1. SnGePCl, 2D form, biaxial in-plane strain ε = +0.75%: GGA-PBEsol (remark: doubtful: the k-points may have missed a band edge, or a crossing of bands) effective mass of electrons 0.52 mₑ